{"compound": "Ti4CN3", "space_group": "Pm-3m", "method": "phonons alone in r2SCAN, at 300 K", "electron MFP at 300 K (r²SCAN, incl. SOC correction if any) [nm]": 4.8, "electron-phonon resistivity ρe-ph at T = 300 K [uOhm cm]": 17.27}
{"compound": "Sc4ZrN4", "space_group": "I4/m", "method": "phonons alone in r2SCAN, at 300 K", "electron MFP at 300 K (r²SCAN, incl. SOC correction if any) [nm]": 8.7, "resistivity due to phonon scattering at 300 K, calculated with the r2SCAN functional and any correction for spin-orbit interaction [uOhm cm]": 27.09}
{"compound": "CuGeAsSe", "space_group": "#160", "method": "phonons alone in r2SCAN, at 300 K", "electron MFP at 300 K (r²SCAN, incl. SOC correction if any) [nm]": 15.5, "resistivity due to phonon scattering at 300 K, calculated with the r2SCAN functional and any correction for spin-orbit interaction [uOhm cm]": 58.92}
{"compound": "Fe5AlSi4", "space_group": "P4/mmm", "method": "phonons alone in r2SCAN, at 300 K", "electron MFP at 300 K (r²SCAN, incl. SOC correction if any) [nm]": 45.9, "electron-phonon resistivity ρe-ph at T = 300 K [uOhm cm]": 4.42}